We ran r2SCAN+rVV10 on a short-circuited Mo(110)/ZrO2(001)/Mo(110) capacitor with a polar Pca2_1 film (8 cation planes thick, bcc Mo strained to fit the film, abrupt single-domain model, polarization counted from cubic fluorite, polarized from bottom to top, with one O moved from the film's outermost layer into the electrode at the top interface, one per 80 Å², neutral cell, planes counted from the interface that the polarization points away from) (remark: not checked against measurements) and found that its average Bader charge of the cations in cation plane 7 is 2.67 e and its average Bader charge of the cations in cation plane 8 is 2.21 e.
When the gas-phase silylation ReCl5 + Si2H6 → Re(SiH3)Cl4 + SiH3Cl is calculated with ωB97M-V//ωB97X-D3(BJ) (remark: not checked against measurements; strong spin-orbit coupling is left out), the reaction enthalpy ΔH_r (298 K) is -73.0 kJ/mol, the reaction free energy ΔG at 100 °C and 1 bar is -79.8 kJ/mol, the reaction free energy ΔG at 200 °C and 1 bar is -80.8 kJ/mol, the reaction free energy ΔG at 300 °C and 1 bar is -81.6 kJ/mol and the reaction free energy ΔG at 400 °C and 1 bar is -82.3 kJ/mol.
We ran RPBE-D3//r2SCAN+rVV10 on SiF4 on bare h-La2O3(0001) (not dissociated, surface concentration 0.83E14 cm-2) (remark: not checked against measurements) and found that its energy of adsorption, negative when adsorption is favorable is -1.23 eV.
We ran r2SCAN+rVV10 on a free-standing α-Ga2O3(10-10) slab (corundum, R-3c) with 9 cation layers (indices defined for lattice constants 5.0, 5.0, 13.4 Å, nothing adsorbed) (remark: not checked against measurements) and found that its mean surface M–(μ_2-O) bond distance is 1.83 Å, its average net atomic charge (Bader) of surface oxygen with 2 cation neighbors is -1.23 e, its mean surface M–(μ_3-O) bond distance is 1.96 Å, its average net atomic charge (Bader) of surface oxygen with 3 cation neighbors is -1.23 e, its mean surface M–(μ_4-O) bond distance is 1.98 Å and its average net atomic charge (Bader) of surface oxygen with 4 cation neighbors is -1.33 e.
When Fe diffusing interstitially in zirconium disilicide in Cmcm (axis convention c < a < b) is calculated with PBEsol on r2SCAN geometries (remark: not checked against measurements), the migration energy in the (010) plane is 4.01 eV, the E_m (3D), upper bound is 5.35 eV and the transition-state solution energy of Fe, highest saddle, vs. elemental bulk Fe is 2.84 eV.
When the reaction Ta-O-H* + ZnEt2 → Ta-O-ZnEt* + C2H6 (next cycle's ligand exchange; following O-H* + TaCl5 → O-TaCl4* + HCl and then O-TaCl4* + H2O → O-TaCl3(OH)* + HCl and then O-TaCl3(OH)* + H2O → O-TaCl2(OH)2* + HCl and then O-TaCl2(OH)2* + H2O → O-TaCl(OH)3* + HCl and then O-TaCl(OH)3* + H2O → O-Ta(OH)4* + HCl; the grafted Ta is bonded to one O and one OH of the surface) on (101)-oriented alpha-cristobalite SiO2 with a silanol number of 4.9 OH/nm2 (all single silanols) (A_cell = 1.63 nm²) is calculated with transition-state theory on HSE06-D3(BJ)//r2SCAN+rVV10 with a ωB97M-V cluster correction (remark: r2SCAN+rVV10 missed its lab check on barriers), the log10 of the first-order rate constant in s⁻¹ for barrier crossing from the adsorbed state at 400 °C is 10.0.
When the reaction Ru(cyclo[CCHCHCHCH])(Cp)* → Ru(Cp)* + cyclo[CCHCHCHCH]* on Ru(10-11) is calculated with harmonic transition-state theory on optB88-vdW//rev-vdW-DF2 (remark: the same calculation in rev-vdW-DF2 missed its lab check on barriers; an adsorbate's ring lies on the surface, and has nearly left its metal), the log10 k_fwd (s⁻¹) at 200 °C is 6.5, the log10 k_fwd (s⁻¹) at 300 °C is 7.6 and the log10 k_fwd (s⁻¹) at 400 °C is 8.4.
We ran HSE06 hybrid DFT on a Mg dopant on a Si site complexed with interstitial C in 4H-silicon carbide (quasi-cubic (k) Si site, total magnetic moment 1 μB for q = +1 and 0 μB for q = 0, metastable configuration for q = +1) and found that its generalised configuration coordinate offset ΔQ between the +1 and 0 charge states is 0.83 amu^½ Å and its largest shift in atomic position between the relaxed +1 and 0 charge states is 0.07 Å.
We ran r2SCAN meta-GGA on a Pd dopant on an Al site in InAl3P4 in P-43m (ordered phase of the alloy) (remark: the spin is unsure) and found that its number of unpaired electrons per defect of charge +2 is 1, its number of unpaired electrons per defect of charge +1 is 0.0, its number of unpaired electrons per defect of charge 0 is 1, its number of unpaired electrons per defect of charge -2 is 1, its m_loc(Pd), q = +2, PAW-sphere projection is 0.19 Bohr magnetons and its m_loc(Pd), q = 0, PAW-sphere projection is 0.28 Bohr magnetons.
When interstitial H near the interface of HfSiO4 on Si(001) (0.2 Å into the amorphous HfSiO4 from interface 1, the upper (001) face of Si against HfSiO4, bonded to 1 Hf + 1 Si at charge +1, bonded to 1 Si at charge -1) is calculated with HSE06 hybrid DFT (remark: one site in one model; a metastable level; its rebonding leaves an atom further out short of a bond; this method missed its lab check), the E_t − E_v (0/-1), Si is 0.41 eV, the E_C − E_t (0/-1, Si) is 0.72 eV, the E_t − E_v (0/-1), a-HfSiO4 is 3.17 eV and the E_CBM(a-HfSiO4) − ε(0/-1) is 2.73 eV.
We ran LDA on r2SCAN+rVV10 geometries on a free-standing wurtzite (P6_3mc) ZnO(0001) slab with 7 cation layers (2×2 lateral cell, 2 adsorbed OH⁻ on the positive polar face and 2 H⁺ on the negative one, 1 Be on Zn sites per 36 Å² in the first cation layer of the negative face) (remark: not checked against measurements) and found that its solution energy (taking up wurtzite BeO and giving off wurtzite ZnO) is 0.565 eV per Be.
When a Fe dopant on a Ga site complexed with interstitial N in gallium(III) nitride (charge q = 0, electron spin 2, symmetry ≈ Cs) is calculated with DD-PBE0 on HSE06 geometries, the total spin population on the Fe atoms is 3.39 electrons, the total spin population on the Ga atoms is 0.08 electrons and the total spin population on the N atoms is 0.53 electrons.
We ran binary-encounter-Bethe (BEB) theory on Hartree-Fock orbitals with an ωB97M-V threshold on gaseous WCl5(OEt) (name: pentachloro(ethoxo)tungsten) (remark: not checked against measurements) and found that its k_ion (Maxwellian electrons, k_BT = 2 eV) is 3.6e-16 m³/s.
When an H atom (of a hydroxyl; nearest O at 0.976 and 1.94 Å; its O has Zn at 2.06 Å (which has 4 O), Zn at 2.14 Å (5 O), Zn at 2.15 Å (4 O)) at interstitial H (charge -1; as a hydroxyl; nearest metals Zn at 2.4 Å, Zn at 2.5 Å, Zn at 2.7 Å, Zn at 2.8 Å and In at 2.8 Å) in indium zinc oxide (amorphous, 1 In per 5 Zn) is calculated with LAK on r2SCAN geometries (remark: such values missed their lab check, which had only other elements; a learned potential made the glass; it may ionize in a larger cell; metals trap two of the electrons, and in HSE06 such forms are almost never as stable as charge +1; includes a lasting rearrangement of the glass), the ²H NMR quadrupolar coupling parameter C_Q is 0.258 MHz and the EFG tensor asymmetry is 0.03.
We ran r2SCAN molecular dynamics on the recoil ejection of I from the surface of Si(100)-(2×1), with one H on each dimer atom, then modified (H replaced by I: 1.7 per nm²) (kick along the outward normal to the I atom, which has 1 I-Si bond to the surface and is outermost, 1.18 nm² cell at 0 K, one trajectory after a recoil of 4.348 eV) and found that its normal kinetic energy of the I atom at 20.59 fs is 3.72 eV, its normal kinetic energy of the I atom at 42.59 fs is 2.78 eV, its normal kinetic energy of the I atom at 71.19 fs is 1.78 eV, its normal kinetic energy of the I atom at 104.19 fs is 1.03 eV and its normal kinetic energy of the I atom at 150.39 fs is 0.66 eV.
We ran LAK on r2SCAN geometries on an O atom (bonded to 2 Ga and 1 Zn; 3.19 Å from the defect) at interstitial H (charge -1; as H on metal; nearest metals Zn at 1.7 Å, Ga at 1.7 Å, Ga at 3.2 Å, Ga at 3.3 Å and Ga at 3.4 Å) in gallium zinc oxide (amorphous, 2 Ga per 1 Zn) (remark: such values missed their lab check; a learned potential made the glass; usually not the lowest form at this charge; includes a lasting rearrangement of the glass) and found that its ¹⁷O NMR quadrupolar coupling parameter C_Q is -4.11 MHz.